revPBE0 gives zincblende GaN [F-43m, cubic] a theoretical band gap of 3.73 eV. In experiments on it, the band gap is 3.3 eV (zincblende, 0 K, direct).

r2SCAN predicts that CaGaAlS4 [P4/nbm] (on the lattice of SrGaAlS4) has a theoretical band gap of 2.99 eV.